Ge₂N₈SiZr₃ (C2) by GGA-PBE (remark: doubtful: the cell and its end members may not have kept one structure) => formation energy referenced to the C2 phases of Zr₃Ge₃N₈ and Zr₃Si₃N₈ 33.16 meV/atom